Calculated properties

Y9Al3N2 (space group P-3m1), neutral Al-on-N antisite, 28-atom cell, from the pure elements by DFT-PBEsol => E_form 7.5 eV
Ti3Ga (space group Pmmn), (100) surface, 6.9 Å thick film by MS-B86bl => work function φ 4.2 eV
LiMnF4 (space group P2_1/c), (010) surface, 11.6 Å thick film by HISS => E_vac − E_CBM 4.9 eV
Sr4Al5Ga (space group Amm2) by DFT-r2SCAN (remark: doubtful: the cell and its end members may not have kept one structure) => alloy formation enthalpy from the Cmcm parent compounds Sr2Ga3 and Sr2Al3 -8.265 meV/atom